First-principles data

According to DFT-PBE, a 2D sheet of GaSbSeTe₂ has a mean nearest-neighbour (NN) spacing of 2.613 Å, a vertical distance between the top and bottom atoms of 8.719 Å, a lattice parameter a of 4.228 Å, a b-axis length of 6.759 Å and a mean Ga-site bond distance (CN = 6) of 3.007 Å.